Computed values

| formula | symmetry | functional | mean bond length at the Nb site for 7-fold coordination [angstrom] |
|---|---|---|---|
| monoclinic NbCl4 | C2/m | r2SCAN+D3(BJ) | 2.501 |